DFT results

Sr2YPuO6 (P21/c) by r2SCAN => conduction-band density-of-states effective mass 35 m₀, effective density of states for electrons at T = 300 K 5.2e+21 cm⁻³, splitting between the lowest CB and the next like-spin CB 0.00 eV, effective mass of a hole (m*h) 6.7 m₀, valence-band density-of-states effective mass 6.6 m₀, effective valence band density of states (300 K) 4.3e+20 cm⁻³
defect chalcopyrite zinc aluminum selenide by r2SCAN => conduction-band density-of-states effective mass 0.23 m₀, effective density of states for electrons at T = 300 K 2.7e+18 cm⁻³, gap to the next-higher conduction band 0.36 eV, effective mass of a hole (m*h) 1.2 m₀, valence-band density-of-states effective mass 5.4 m₀, effective valence band density of states (300 K) 3.2e+20 cm⁻³